compound & symmetry & case & method & remark & result \\
\hline
ordered LiMgAs0.75P0.25 & P-43m & - & PBEsol+D3(BJ) & - & hole mass (harmonic mean over directions) 0.299 m_e \\
Sn3SSe5 & Cm & - & DFT-LDA & doubtful & hole mass (harmonic mean over directions) 0.430 m_e \\
ordered AgAl0.25Ga0.75O2 & R-3m & - & WC & - & hole mass (harmonic mean over directions) 0.721 m_e; highest zone-centre vibration of the computed cell 664.6 cm⁻¹; energy of mixing from AgGaO2 and AgAlO2 in the R-3m structure 4.163 meV/atom \\
alpha-molybdenum ditelluride & - & nanosheet, number of layers: 2 & rev-vdW-DF2 & doubtful & hole mass (harmonic mean over directions) 8.486 m_e \\
GaS & P63mc & sheet, 2 layers & r²SCAN+D3(BJ) & doubtful & hole mass (harmonic mean over directions) 4.416 m_e \\
Sc2InAl3Mg3O12 & Cm & - & LAK & doubtful & hole mass (harmonic mean over directions) 2.430 m_e \\
alpha-mercurous molybdate & C2/c & nanosheet, number of layers: 2 & r²SCAN+rVV10 & - & hole mass (harmonic mean over directions) 0.810 m_e \\
ordered MoS1.5Te0.5 & Cm & nanosheet, number of layers: 2 & r²SCAN+D3(BJ) & - & hole mass (harmonic mean over directions) 1.968 m_e \\